{"formula": "monoclinic Te11Se", "sg": "C2", "case": "(001)-plane biaxial strain: -1%", "xc": "GGA-PBEsol", "mean in-plane stress, positive in tension [GPa]": -0.554}